Computed values

## CaZr2Ir2 in No. 139
the Boltzmann equation for a metal (on r²SCAN's electron-phonon coupling, with PBEsol's spin-orbit correction) results
electronic mean free path ℓ at T = 300 K from r²SCAN, with any spin–orbit coupling correction included: 6.1 nm
resistivity due to electron-phonon scattering at 300 K: 34.96 uOhm cm
ρ(300 K) for 8 nm × 8 nm wire (r2SCAN, SOC-corrected where applicable): 34.0 uOhm cm
r2SCAN Drude scattering time τ of electrons at 300 K, including any SOC correction: 12.3 fs
r2SCAN electrical resistivity anisotropy ratio (max/min, including any SOC correction): 2.03
electrical resistivity due to phonon scattering at 300 K in the direction of highest conductivity (r²SCAN plus any spin-orbit coupling correction): 23.15 uOhm cm

## LaPt2Si2 in No. 129
r2SCAN results
average volume per atom: 18.3 Å^3/atom

## Ca4Ti3SnSi4O20 in No. 2
r2SCAN results
κph,a (300 K, r2SCAN BTE): 2.36 W/m·K
lattice contribution to the thermal conductivity along b at 300 K (Boltzmann transport, r2SCAN meta-GGA): 2.60 W/m·K
lattice thermal conductivity κL in the c direction at 300 K from the phonon BTE with the r2SCAN functional: 2.24 W/m·K
thermal-conductivity-weighted median phonon mean free path at 300 K from r2SCAN BTE calculations: 4.0 nm
r2SCAN-BTE orientationally averaged lattice thermal conductivity at 300 K in the isotopically pure limit: 2.36 W/m·K
four-phonon contribution to the total scattering rate of heat-carrying phonons at 300 K (BTE, r2SCAN): 15.0 %

## Sr2ScTaO6 in P21/c
HSE06 results
calculated lowest direct bandgap: 5.16 eV

## KNbS5(100) surface in No. 14
r2SCAN results
E_surf: 0.10 J/m²

## GeS2 in No. 122
G₀W₀@r²SCAN (with r²SCAN's spin-orbit coupling added) results
calculated G0W0+SOC direct band gap: 4.31 eV
smallest vertical gap minus band gap by single-shot GW including spin-orbit effects: 0.00 eV

## Ga2Al2GeO8(20-1) surface in No. 12
r2SCAN results
valence band maximum below the vacuum level: 8.24 eV

## KPd2In3 in No. 191
r²SCAN+rVV10 results
ΔEf: -0.38 eV atom⁻¹

## As4Te3Se3 in R3m
phonons at Γ and the response to a field (r²SCAN+D4) results
effective PO phonon energy ħω_PO: 20 meV

## Al2CS in No. 122
r²SCAN with the gap of HSE06, with independent particles results
largest principal refractive index at 1550 nm: 2.45

## V2C in No. 164
r2SCAN results
r2SCAN λ⟨ω²⟩ with spin-orbit correction where applied: 252 meV²
logarithmic average phonon frequency ω_log: 25.8 meV

## V3W in Fm-3m
r2SCAN results
maximum magnetic moment on an individual atom: 0.96 μB
μ0M: 0.00 T
Fermi-level spin polarization magnitude: 0.00 %
energy change from FM to the most stable non-FM ordering: -15 meV per magnetic atom

## YV3O9(001) surface in No. 11
r2SCAN results
E_surf: 0.48 J/m²

## ErSiO in R-3m
HSE06 results
remark: 4f levels left out
calculated lowest direct bandgap: 1.63 eV
bandgap calculated with spin–orbit coupling (SOC): 1.20 eV

## YRu2SiC in Cmcm, (001) surface
r2SCAN results
work function: 3.27 eV

## pyrochlore Lu2Ti2O7 in Fd-3m
r²SCAN, of the electrons alone, at long wavelengths results
birefringence Δn: 0.000
index of refraction (n): 2.340

## ZnGa2GeN4 in No. 121
BSE on r²SCAN results
linear dichroism at the N 1s absorption edge: 0.56 Mb
energy of the first N K-edge peak below the conduction band minimum (BSE): -2.0 eV

## Ti8ON3 in No. 10
r2SCAN results
ΔEf: -1.58 eV atom⁻¹

## Ca2Si5N8 in No. 9
r2SCAN results
magnetic moment per atom: 0.00 μ_B/atom

## tetragonal SrWO4, gap: HSE06, wavelength: 589, thickness: 500
r²SCAN with independent particles and HSE06's gap, at 589 nm results
refractive index n at 589 nm (below the direct band gap): 1.94
birefringence at 589 nm (if below the direct band gap): 0.032

## SrHgCl4 in I41/a, (211) surface
r2SCAN results
valence band maximum below the vacuum level: 7.56 eV

## GeIBr in No. 164
HSE06+D3 results
average volume per atom: 31.4 Å^3/atom

## Nd2Co2In in No. 65
r²SCAN+DMFT at 600 K with a fixed double counting results
remark: 4f levels left out
DMFT-calculated visible light transmission (VLT) through a 10 nm metal layer: 24 %
band gap in the paramagnetic state (DMFT optics): 0.0 eV
conductivity spectral weight from 0 to 0.5 eV in DMFT, normalised to its band-theory value: 103 %
optical absorption coefficient α at λ = 5000 nm (DMFT): 28.9 per μm
reflectance at a wavelength of 5000 nm from dynamical mean-field theory: 85 %
DMFT solar absorptance of a flat surface: 38.2 %

## La2AgZn3 in No. 69
Meep, on r²SCAN results
WGP ER (λ = 365 nm): 15.1 dB
WGP transmittance at 365 nm: 60 %